Simulation summary

GGA-PBEsol run on TaNbV2O10 [Pm], +2.4% (100) biaxial strain finished: static permittivity = 82
WC run on B2 TiCo [Pm-3m] (remark: doubtful: the cell isn't fully relaxed) finished: density of states within about 0.2 eV of the Fermi level = 1.402 states/eV per atom, mean Fermi velocity = 3.097 10⁵ m/s, largest spin moment on one atom = 0.000 μB
r2SCAN+D3(BJ) run on Ga6TeSe2S3, ultrathin sheet, uniaxial strain of -0.8% parallel to the shortest primitive vector (remark: doubtful) finished: electron affinity = 3.9 eV
MACE-MPA-0 (machine-learned potential) run on Ti3Co3Ge2Si [P-62m], -1.5% (0001) biaxial strain finished: energy relative to the unstrained cell = 2.938 meV/atom, mean in-plane stress, positive in tension = -2.525 GPa